{"formula": "Zn(C2H5)(hfac) adsorbed on Ru(0001)", "case": "hfac: hexafluoroacetylacetonate", "xc": "rev-vdW-DF2", "smallest bond length between Zn of the adsorbate and Ru of the surface [Å]": 2.71, "smallest bond length between O of the adsorbate and Ru of the surface [Å]": 2.08, "smallest bond length between C of the adsorbate and Ru of the surface [Å]": 2.18, "Zn–C bond distance in the adsorbate [Å]": 1.98, "maximum C-C bond length within the adsorbate [Å]": 1.53, "d_max(Zn-O) within the adsorbate [Å]": 2.14}
{"formula": "ZnEt2 adsorbed on bare RuAl(110)", "case": "coverage 1.00 per nm², intact", "xc": "vdW-DF2", "remark": "at best metastable, as a reacted form is lower in r2SCAN+rVV10", "shortest Zn_ads–Ru_surf bond distance [Å]": 2.82}